Simulation summary

1. Ca2Ni [Pnma], (010) surface, 5.9 Å film: hybrid DFT (HSE06) (remark: doubtful: it includes the strain energy of another functional's geometry) surface energy per unit area 0.64 J/m2